Calculated properties

We ran r²SCAN on Pb4SeTeS2 [Cmmm] and found that its S–neighbour distance averaged over the 6 closest atoms is 3.092 angstrom.

We ran r²SCAN on BaY2SeS2 [C2/m] and found that its S–neighbour distance averaged over the 6 closest atoms is 2.895 angstrom and its Se–neighbour distance averaged over the 6 closest atoms is 3.030 angstrom.

We ran HSE06 on In3YLa2SeS5 [Cm, no. 8] and found that its S–neighbour distance averaged over the 6 closest atoms is 3.066 angstrom and its Se–neighbour distance averaged over the 6 closest atoms is 3.098 angstrom.

We ran GGA-PBEsol on Pd2La8Se2SO3 [C2/m, no. 12] and found that its S–neighbour distance averaged over the 6 closest atoms is 2.788 angstrom and its O–neighbour distance averaged over the 6 closest atoms is 2.658 angstrom.

We ran HSE06 on Sn2Sr2Se3S [Cm, no. 8] and found that its S–neighbour distance averaged over the 6 closest atoms is 3.067 angstrom and its Se–neighbour distance averaged over the 6 closest atoms is 3.089 angstrom.

When Zn2Ca2SO3 [Pmm2, no. 25] is calculated with GGA-PBEsol, the S–neighbour distance averaged over the 6 closest atoms is 2.524 angstrom.

When Mg4SnSe2STe2 [Pm] is calculated with r²SCAN, the S–neighbour distance averaged over the 6 closest atoms is 2.786 angstrom and the Se–neighbour distance averaged over the 6 closest atoms is 2.810 angstrom.

When Sn6S5 [C2/m, no. 12] is calculated with r²SCAN, the S–neighbour distance averaged over the 6 closest atoms is 2.924 angstrom.